RPBE//rev-vdW-DF2 run on the reaction TiHCl3* + H* → TiCl3* + H2* on Al-terminated γ-TiAl(110) (remark: this method puts whole depositions too far uphill; may include the slab's own magnetism) finished: ΔE of reaction with adsorbates at infinite separation = 0.79 eV
B2GP-PLYP-D3(BJ)//ωB97X-D3(BJ) run on the gas-phase dissociation AlH2(NHMe) → AlH(NHMe) + H (remark: not checked against measurements) finished: bond dissociation energy (BDE) at 0 K = 3.57 eV
PBEsol ΔSCF on r²SCAN geometries run on rutile GeO2 (space group P42/mnm), vacancy–vacancy defect pair (V_O–V_Ge), charge -2, atom: Ge with 5 O at 1.73 to 1.94 Å, 2.1 Å from the defect (remark: such values missed their lab check) finished: ΔBE(Ge 2p) vs. defect-free bulk = -0.41 eV
LDA on r²SCAN+rVV10 geometries run on short-circuited RuAl(001)/wz-Al0.67Sc0.33N(0001)/RuAl(001) heterostructure with each electrode terminated by its Ru plane, 8 cation planes thick, ordered alloy with zigzag chains of the rarer cation, CsCl-type RuAl strained to fit the film, abrupt single-domain model (remark: the same calculation in r2SCAN+rVV10 missed its lab check; the electrode is strained by up to 5.5%; includes any change in the interface's bonding) finished: electron barrier with polarization pointing away from the electrode minus that with it pointing toward the electrode = 0.56 eV
HSE06 on r²SCAN+rVV10 geometries run on an NbOI2-type monolayer of NbOCl2, at -2% strain along the halogen-bridged axis with the other axis held, in a form with no polar shift, on the polar form's lattice (remark: not checked against measurements) finished: E_rel (reference: polar structure) = 79.53 meV per 8-atom cell
RPBE//r²SCAN+rVV10 run on α-cristobalite SiO2(101) with 4.9 ≡Si-OH per nm² (one OH per surface Si bearing it), etch step (*NH)2(*O)SiF + HF(g) + H2O(g) → (*NH)(*O)SiF2···*NH2 + H2O(g) (HF adding across the Si-N back bond, with H2O as the proton's relay; NH in place of two of the site's O neighbours), 1.63 nm² cell (remark: r2SCAN+rVV10 missed its lab check on barriers; a better way to the gas may need less) finished: max_(i<j) (Ej − Ei) along the reaction path, including desorption = 1.02 eV
r²SCAN with HSE06 band edges + a polaron self-interaction correction run on HfZrO4 (space group Cmmm), Ga on Hf's site (remark: such peaks were too low in GaN; this method missed its lab check on levels) finished: peak photon energy emitted if electron capture by the 0 charge state is radiative = 3.18 eV
r²SCAN run on interstitial Ca atom in organosilicate glass (SiCOH) with a single methyl group per Si, charge +1, Fermi level at mid-gap, mean over cells' lowest sites (remark: not checked against measurements; the glass is a bond-switching model) finished: incorporation energy with respect to bulk Ca = 0.05 eV, dissolution energy with respect to a free Ca atom = -2.05 eV